DFT results

Calculations on USiTe₃ (space group R-3, no. 148) with GGA-PBE yield a mean atomic volume of 36.5 Å³/atom.

With r²SCAN, we obtain for RuNpB₄ (space group Pbam, no. 55) (remark: the magnetic order is undecided) a magnetic moment of 0.61 μB per atom.

Calculations on CsAs₂F₇ (space group C2/m, no. 12) with r²SCAN yield a formation enthalpy of -2.45 eV per atom.

Calculations on K2PtCl6-type TiRb₂Cl₆ with GGA-PBE yield a magnetic moment of 0.00 μB per atom.